rhombohedral In3ClF2 (space group R3, rhombohedral) by an optimally tuned hybrid (PBE-based) => short-range HFX fraction αSR (tuned) 40.0 %, position variance ⟨r²⟩ − ⟨r⟩² of the tuning Wannier function 2.56 Å²
monoclinic Ca2PbTiO6 (space group P2_1/c, monoclinic) by an optimally tuned hybrid (PBE-based) => short-range HFX fraction αSR (tuned) 21.6 %, position variance ⟨r²⟩ − ⟨r⟩² of the tuning Wannier function 1.16 Å²
Tl2Ge2O7 (space group P21/c) by an optimally tuned hybrid (PBE-based) => short-range HFX fraction αSR (tuned) 23.1 %, position variance ⟨r²⟩ − ⟨r⟩² of the tuning Wannier function 0.89 Å²
rhombohedral NH4NaLi2Lu3Be2F17 (space group R3, rhombohedral) by an optimally tuned hybrid (PBE-based) => short-range HFX fraction αSR (tuned) 46.0 %, position variance ⟨r²⟩ − ⟨r⟩² of the tuning Wannier function 0.59 Å²